amorphous InGaZnO4 (cooled at 3 K/ps), O atom (bonded to 1 In, 1 Ga and 1 Zn; to 1 In, 1 Ga and 2 Zn without the defect; 2.52 Å from the defect) at an O vacancy (charge +2; the missing O was bonded to 1 In, 1 Ga and 2 Zn; nearest metals Ga at 1.9 Å, In at 2.1 Å, Zn at 2.5 Å, Zn at 2.5 Å and In at 3.7 Å)
functional: r2SCAN
remark: not checked against measurements; a learned potential made the glass; without the cell's charged background, about 0.2 eV higher per unit of positive charge; with the core hole its sign may differ
initial-state O 1s binding-energy shift (relative to its element's mean in the defect-free film): 0.74 eV
initial-state O 1s binding-energy shift (relative to the same atom without the defect): 0.34 eV